Simulation summary

Co4Ni5 in I4/mmm, (001) surface, 3.5 Å film by HISS -> computed band gap 0.00 eV
SrZrPt2, (110) film, about 10 Å thick (on the ordered crystal's own axes), with Ba for the outermost Sr by r2SCAN meta-GGA -> density of states within about 0.2 eV of the Fermi level 0.541 states/eV per atom